First-principles data

VASP (PBEsol with hybrid band edges) gives Nb-doped WS₂ (10^20.7 cm⁻³) grown at 1050 °C with an anion share of 0.8 (remark: an upper limit) a log10 of the compensating charge concentration in cm⁻³ of 12.